{"compound": "Rh4CuAl5(110) surface", "space_group": "P4/mmm", "system": "8.4 Å thick", "method": "DFT (PBEsol)", "WF [eV]": 4.85}
{"compound": "Mg4NiCu", "space_group": "P4/mcc", "system": "(101) surface, 6.0 Å film", "method": "r2SCAN+rVV10", "WF [eV]": 3.81}
{"compound": "TaMoSe4", "space_group": "Pmma", "system": "sheet, 2 layers", "method": "HSE06+D3(BJ)", "WF [eV]": 5.69}
{"compound": "RhPdAs", "space_group": "P-62m", "system": "(10-10) surface, 16.7 Å film", "method": "r2SCAN meta-GGA", "WF [eV]": 4.64}
{"compound": "Ag2PdSn(11-20) surface", "space_group": "P-6m2", "system": "9.0 Å thick", "method": "DFT-LDA", "WF [eV]": 4.55}
{"compound": "Pb4SnSeTe4", "space_group": "R-3m", "system": "(11-20) surface, 6.7 Å film", "method": "r2SCAN+rVV10", "WF [eV]": 4.25}
{"compound": "Sn3CuO4", "space_group": "Amm2", "system": "two-dimensional crystal, 2 layers thick", "method": "rVV10", "remark": "doubtful", "WF [eV]": 4.70}
{"compound": "La3PtTe2", "system": "(100) film, about 9 Å thick (on the ordered crystal's own axes), with S for the outermost Te", "method": "r2SCAN meta-GGA", "WF [eV]": 2.70}
{"compound": "La2AgSn2", "space_group": "P4/mbm", "system": "(100) surface, 11.4 Å film", "method": "rMS-RPBEl", "WF [eV]": 2.53}
{"compound": "Yb5Si3(10-11) surface", "space_group": "P6_3/mcm", "system": "7.1 Å thick", "method": "r2SCAN meta-GGA", "remark": "doubtful: the cells may differ in a second way, such as a distortion that only some of them made, so their differences needn't come from the stated change", "WF [eV]": 3.25}
{"compound": "ordered In0.25Ga0.75", "system": "slab cut parallel to the (100) plane, t_film ≈ 8 Å, surface ∥ parent {110}_tet, Sn replacing the outermost Ga", "method": "HSE06 hybrid DFT", "WF [eV]": 4.15}
{"compound": "Ba5AgZn4(110) surface", "space_group": "P4/mmm", "system": "8.5 Å thick", "method": "HSE06 hybrid DFT", "WF [eV]": 2.46}
{"compound": "In2TeS", "system": "neutral In vacancy (next to 1 In and 3 Te) in a sheet, 36-atom cell", "method": "r2SCAN meta-GGA", "remark": "doubtful", "WF [eV]": 5.90}
{"compound": "InSnTe", "system": "substitutional Ga impurity at the Sn site in a sheet, site fraction 1/8", "method": "r2SCAN meta-GGA", "remark": "doubtful", "WF [eV]": 5.09}
{"compound": "CoNiSn4(11-20) surface", "space_group": "R-3m", "system": "4.3 Å thick", "method": "HSE06 hybrid DFT", "WF [eV]": 4.39}
{"compound": "TiIr4Al5(110) surface", "space_group": "P4/mmm", "system": "8.3 Å thick", "method": "mBEEF", "WF [eV]": 5.04}
{"compound": "Fe4Ni5", "space_group": "I4/mmm", "system": "(100) surface, 15.0 Å film", "method": "DFT (PBEsol)", "WF [eV]": 4.49}
{"compound": "Co5Cu(11-20) surface", "space_group": "P-6m2", "system": "7.4 Å thick", "method": "DFT (PBEsol)", "WF [eV]": 4.48}
{"compound": "SrIrIn2Ga2(001) surface", "space_group": "Pmma", "system": "21.8 Å thick", "method": "DFT (PBEsol)", "WF [eV]": 3.12}
{"compound": "WMo2O8", "system": "neutral O-site vacancy (2-fold site) in a sheet, 33-atom host supercell", "method": "DFT (PBEsol)", "remark": "doubtful", "WF [eV]": 5.97}
{"compound": "Pd2ZnIn", "space_group": "Fm-3m", "system": "(110) surface, 4.4 Å film", "method": "DFT (PBEsol)", "WF [eV]": 4.50}
{"compound": "ZrPtGe(001) surface", "space_group": "Pnma", "system": "15.3 Å thick", "method": "HSEsol", "WF [eV]": 4.19}
{"compound": "LaAl2Ge2", "system": "slab cut parallel to the (11-20) plane, ca. 8 Å thick, outermost lanthanum exchanged for yttrium", "method": "r2SCAN meta-GGA", "WF [eV]": 3.92}
{"compound": "Ta4Nb5(100) surface", "space_group": "I4/mmm", "system": "19.7 Å thick", "method": "SOGGA", "WF [eV]": 3.65}
{"compound": "V4Pt5Au(110) surface", "space_group": "P4/mmm", "system": "5.7 Å thick", "method": "r2SCAN meta-GGA", "WF [eV]": 4.92}
{"compound": "MoCoNi2", "space_group": "Cmcm", "system": "(001) surface, 4.1 Å film", "method": "r2SCAN+rVV10", "WF [eV]": 5.25}
{"compound": "LaIr2PdAl4(10-10) surface", "space_group": "R-3m", "system": "4.9 Å thick", "method": "HSE06 hybrid DFT", "WF [eV]": 3.76}
{"compound": "MgScZr2", "system": "(110) film, about 9 Å thick, with Li for the outermost Mg", "method": "HSE06 hybrid DFT", "WF [eV]": 3.45}
{"compound": "AlB2-type uranium diboride(11-20) surface", "system": "10.7 Å thick", "observed": "UB2 (P6/mmm): work function 3.3 eV (thermionic emission)", "method": "HSE06 hybrid DFT", "WF [eV]": 3.74}
{"compound": "Ti2RhSi2(100) surface", "space_group": "C2/m", "system": "8.6 Å thick", "method": "DFT (PBEsol)", "WF [eV]": 4.18}
{"compound": "V5Ge(010) surface", "space_group": "Cmmm", "system": "12.2 Å thick", "method": "HSEsol+SOC", "WF [eV]": 4.95}
{"compound": "HfTiFeIr", "space_group": "F-43m", "system": "(110) surface, 4.4 Å film", "method": "DFT (PBEsol)", "WF [eV]": 4.14}